Calculated properties

Formula & Symmetry & Case & Theory & Energy in PBEsol above the lower structure in its try's report [meV per atom] \\
\hline
YNiSi & Pnma & compare: structure & PBEsol against the same structure relaxed again & -23 \\
rock-salt HfN & Fm$\bar{3}$m & compare: structure & PBEsol against the same structure relaxed again & 19 \\